Computed values

surface obtained by adding 4.3 Cl atoms per nm² to the bare (110) face of NiAl, recoil ejection of Al from the surface, kick along the outward normal to the Al atom, which has 6 Al-Ni, 4 Al-Al and 1 Al-Cl bonds to the surface and lies 1.92 Å below the highest atom, 0.92 nm² cell at 0 K by r²SCAN molecular dynamics (remark: not checked against measurements; it probably has to squeeze past another atom; a weaker kick sends it skimming sideways, and might free it in the end) → recoil energy at the ejection threshold 9.04 eV, threshold recoil energy / frozen-atom removal energy 1.55
CuCl(110), ligand transfer Cl* + Sn(acac)2 → acac* + SnCl(acac), which hands acac to a top Cu atom (originally bonded to 3 Cl), 1.60 nm² cell by r²SCAN+rVV10 (remark: this method missed its lab check on barriers; a higher saddle may lie on the way; a lower path may exist; the product has a lower form; the saddle may be that of another motion; the whole slab distorted, so it may not be the real surface) → overall barrier including desorption (largest rise from any state to a later one) 2.25 eV
gas-phase ion-pair formation e⁻ + Ge(NMe2)4 → Ge(NMe2)3⁻ + NMe2⁺ (rearranged) + e⁻ by B2GP-PLYP-D3(BJ)//ωB97X-D3(BJ) (remark: not checked against measurements) → thermochemical onset at 0 K 7.13 eV
a-InGaZnO (In:Ga:Zn = 1:4:1), O atom (bonded to 1 In and 2 Ga; 2.83 Å from the defect) (the lower in coupling of 2 such) at interstitial H (charge -1; as H on metal; nearest metals Ga at 1.6 Å, Zn at 2.7 Å, Ga at 3.1 Å, Ga at 3.2 Å and Zn at 3.3 Å) by HSE06 on r²SCAN geometries (remark: such values missed their lab check; a learned potential made the glass; usually not the lowest form at this charge) → oxygen-17 quadrupolar coupling C_Q 3.02 MHz